Calculations on the first-order saddle point on the gas-phase potential energy surface for Si(OCH3)3(CH2CH2CH3) + Si(CH3)(OSiH3)3 → Si(CH3)(OCH3)2(CH2CH2CH3) + Si(OCH3)(OSiH3)3 (singlet path; second reactant: a molecular model of a methyl; surface modeled: a low-k organosilicate) with ωB97X-D3(BJ) yield a magnitude of the imaginary frequency of 154 cm-1, a Si-Si distance (additional bond between the two reactants) of 2.80 Å, a Si-Si Mayer bond order (additional bond between the two reactants) of 0.18 and a total Hirshfeld charge on the first reactant's atoms of 0.09 e.
With ωB97X-D3(BJ), we obtain for the transition state of the gas-phase ligand exchange CoCp2 + AlCl3 → CoCpCl + AlCpCl2 (doublet path, step 2 of 2) (remark: spin-contaminated) a magnitude of the imaginary frequency of 78 cm-1, a Co-Cl distance (additional bond between the two reactants) of 2.51 Å, a Co-Cl Mayer bond order (additional bond between the two reactants) of 0.35, a total Hirshfeld charge on the first reactant's atoms of 0.12 e and a net spin population on the first reactant's atoms of 0.96.
Calculations on the transition state of the gas-phase ligand exchange Pt(acac)2 + AlCl3 → Pt(acac)Cl + Al(acac)Cl2 (singlet path; acac: acetylacetonate) with ωB97X-D3(BJ) yield a magnitude of the imaginary frequency of 185 cm-1, a O-Al distance (additional bond between the two reactants) of 1.98 Å, a O-Al Mayer bond order (additional bond between the two reactants) of 0.46 and a total Hirshfeld charge on the first reactant's atoms of 0.50 e.
Calculations on the activated complex in the gas-phase addition reaction between MoO2Cl2 and H2 that gives Mo(OH)2Cl2 (reaction path with 2S+1 = 1) with ωB97X-D3(BJ) yield a magnitude of the imaginary frequency of 2041 cm-1, a Mo-H distance (additional bond between the two reactants) of 2.40 Å, a Mo-H Mayer bond order (additional bond between the two reactants) of 0.18 and a total Hirshfeld charge on the first reactant's atoms of -0.10 e.
Calculations on the transition state of the gas-phase abstraction Ir(EtCp)(chd) + H → Ir(cyclo[C(CHCH3)CHCHCHCH])(chd) + H2 (doublet path; chd: 1,3-cyclohexadiene) with ωB97X-D3(BJ) yield a magnitude of the imaginary frequency of 1381 cm-1, a total Hirshfeld charge on the first reactant's atoms of 0.03 e and a net spin population on the first reactant's atoms of 0.54.
With ωB97X-D3(BJ), we obtain for the transition state of the gas-phase abstraction Ir(EtCp)(cod) + H → Ir(cyclo[C(CHCH3)CHCHCHCH])(cod) + H2 (doublet path; cod: 1,5-cyclooctadiene) a magnitude of the imaginary frequency of 1396 cm-1, a total Hirshfeld charge on the first reactant's atoms of 0.04 e and a net spin population on the first reactant's atoms of 0.51.
Calculations on TS(Ru(CO)4 + CH4 → RuH(CH3)(CO)4, gas-phase oxidative addition) (reaction path with 2S+1 = 1) with ωB97X-D3(BJ) yield a magnitude of the imaginary frequency of 1046 cm-1 and a total Hirshfeld charge on the first reactant's atoms of 0.07 e.
With ωB97X-D3(BJ), we obtain for the transition state of the gas-phase protolysis Si(CH3)3(N(CH3)2) + HCOOH → Si(CH3)2(N(CH3)2)(OCHO) + CH4 (singlet path) a magnitude of the imaginary frequency of 1079 cm-1 and a total Hirshfeld charge on the first reactant's atoms of 0.20 e.
With ωB97X-D3(BJ), we obtain for the transition state of the gas-phase protolysis Al(CH3CH(CH3)O)(CH3)2 + HCl → Al(CH3CH(CH3)O)(CH3)Cl + CH4 (reaction path with 2S+1 = 1) a magnitude of the imaginary frequency of 639 cm-1 and a total Hirshfeld charge on the first reactant's atoms of -0.04 e.
With ωB97X-D3(BJ), we obtain for the transition state of the gas-phase oxidative addition Rh(MeCp) + HI → RhH(MeCp)I (triplet PES) a magnitude of the imaginary frequency of 518 cm-1, a total Hirshfeld charge on the first reactant's atoms of -0.14 e and a net spin population on the first reactant's atoms of 1.90.
Calculations on the transition state for the gas-phase protolysis reaction Ga(CH3)3 + HCl → Ga(CH3)2Cl + CH4 (reaction path with 2S+1 = 1) with ωB97X-D3(BJ) yield a magnitude of the imaginary frequency of 851 cm-1 and a total Hirshfeld charge on the first reactant's atoms of 0.06 e.
With ωB97X-D3(BJ), we obtain for the TS of the ligand exchange VOCl3(g) + Zn(C2H5)2(g) → VO(C2H5)Cl2(g) + Zn(C2H5)Cl(g) (reaction path with 2S+1 = 1) a magnitude of the imaginary frequency of 109 cm-1, a V-Zn distance (additional bond between the two reactants) of 2.93 Å, a V-Zn Mayer bond order (additional bond between the two reactants) of 0.13 and a total Hirshfeld charge on the first reactant's atoms of -0.04 e.
Calculations on the transition state of the gas-phase abstraction MoH2Cp2 + CH3 → MoHCp2 + CH4 (on the doublet potential energy surface) with ωB97X-D3(BJ) yield a magnitude of the imaginary frequency of 235 cm-1, a total Hirshfeld charge on the first reactant's atoms of 0.01 e and a net spin population on the first reactant's atoms of 0.18.
With ωB97X-D3(BJ), we obtain for the transition state of the gas-phase oxidative addition Ru(dmbd)(CO)2 + HCl → RuH(dmbd)Cl(CO)2 (singlet path, step 2 of 2; dmbd: 2,3-dimethylbutadiene) a magnitude of the imaginary frequency of 689 cm-1 and a total Hirshfeld charge on the first reactant's atoms of 0.17 e.
With ωB97X-D3(BJ), we obtain for the transition state of the gas-phase protolysis SiH2Cl2 + CH3OH → SiH2ClOCH3 + HCl (singlet path) a magnitude of the imaginary frequency of 189 cm-1 and a total Hirshfeld charge on the first reactant's atoms of -0.24 e.
With ωB97X-D3(BJ), we obtain for the transition state of the gas-phase ligand exchange HfCl4 + Zn(C2H5)2 → Hf(C2H5)Cl3 + Zn(C2H5)Cl (singlet path) a magnitude of the imaginary frequency of 38 cm-1, a Cl-Zn distance (additional bond between the two reactants) of 2.73 Å, a Cl-Zn Mayer bond order (additional bond between the two reactants) of 0.19 and a total Hirshfeld charge on the first reactant's atoms of -0.14 e.